First-principles data

Within DFT (LDA), PbTi₃O₇ (space group P2₁/m) (+1.5% uniaxial strain along [010]) is found to have a calculated bandgap of 2.00 eV.
Within DFT-HSE06, Ge (space group P43212) (+0.5% biaxial strain in the (001) plane) is found to have a calculated bandgap of 0.97 eV.
Within DD-r2SCANH, MgTiN2 (space group P3m1) is found to have a calculated bandgap of 2.64 eV.
Ba₅AuZn₄ (space group P4/mmm) (+1.5% uniaxial strain along [100], other dimensions held) was studied in r2SCAN+rVV10+SOC, where its calculated bandgap equals 0.00 eV.
Within DFT-HSE06, CaScSb₂ (space group I4/mmm) (+2.4% biaxial strain in the (001) plane) is found to have a calculated bandgap of 0.00 eV.
Within LAK, Ruddlesden–Popper Sr₃V₂O₇ (at 4.5 GPa) is found to have a calculated bandgap of 0.00 eV.
In the lab, Ca2SnO4 (Pbam) shows a band gap of 5.05 eV. calcium orthostannate (Ca₂SnO₄) (space group Fddd) was studied in SG4, where its calculated bandgap equals 2.39 eV.
Within DFT-HSE06, K₂CdGe (space group Cmcm) (on the lattice of K2CdSn) is found to have a calculated bandgap of 0.31 eV.